CdPb3Se4 (space group Amm2), lattice fixed to that of Pb3CdS4 by HSE06 => calculated energy band gap 0.4 eV